Simulation summary

compound & symmetry & case & theory & remark & result & observed \\
\hline
Sc5Al3N8 & P2/m & Pm order with 54% unlike pairs & MACE-MPA-0 (machine-learned potential) & - & cell volume per atom 10.6 Å3/atom & - \\
rock-salt SrSe & Fm$\bar{3}$m & -2.4% axial strain in the [001] direction & GW (G0W0 from PBE) & - & calculated smallest valence-to-conduction band gap at the same k-point 4.026 eV & unstrained SrSe (NaCl structure, Fm-3m): smallest direct gap 4.47 eV (2 K, at X) \\
Al$_{2}$GeSiO$_{7}$ & Cm & - & rigid-ion Morse (force field) & - & cell volume per atom 10.3 Å3/atom & - \\
Ti$_{2}$GeO$_{6}$ & C2 & - & GGA-PBEsol & - & E$_{f}$ -2.59 eV atom⁻¹ & - \\
AlN & F$\bar{4}$3m & -1.6% (110) biaxial strain & GW (G0W0 from PBE) & - & calculated E$_{gap}$ 4.61 eV & unstrained AlN (zinc blende, F-43m): band gap 5.34 eV (indirect) \\
NaGe$_{2}$N$_{3}$ & Cmc2$_{1}$ & uniaxially strained by -2.25% along [010], zero transverse strain & GGA-PBE & - & low-frequency dielectric constant 9.6 & - \\
WAl$_{2}$B$_{2}$ & Imm2 & - & MACE-MPA-0 (machine-learned potential) & - & cell volume per atom 12.4 Å3/atom & - \\
In2Fe4O9 & Pbam & - & PBE+U & - & maximum site-projected spin moment 4.280 μ_B & - \\
SnSiO$_{4}$ & P2 & - & r²SCAN & - & orientationally averaged effective hole mass (harmonic average) 5.622 m0 & - \\
ScGaN2 & P3m1 & on the lattice of ScInN2 & GGA-PBE & - & calculated E$_{gap}$ 1.30 eV & - \\
hexagonal WC & - & - & GGA-PBE & without LO-TO splitting & maximum zone-center phonon frequency (no LO-TO splitting) 610 cm^-1 & - \\
τ-MnAl & P4/mmm & - & r2SCAN+rVV10 & - & E$_{f}$ -0.33 eV atom⁻¹ & MnAl (phase not stated): formation enthalpy -0.225 eV/atom \\